At the r2SCAN with spin–orbit coupling level, Rb2MnVF6 (Fm-3m) shows a spin-only magnetisation of 0.16 T.